Simulation summary

Measurements on Ga0.5In0.5P (alloy, F-43m) find a band gap of 1.92 eV (298 K, totally disordered alloy, near 1:1 Ga:In). With HSE03, we obtain for CuAu-ordered InGaP2 (P-4m2) a computed smallest valence-to-conduction band gap at the same k-point of 1.674 eV.
With DFT-PBE, we obtain for Ag2AlGaTe4 (I-4) a volume per atom of 31.4 Å3/atom.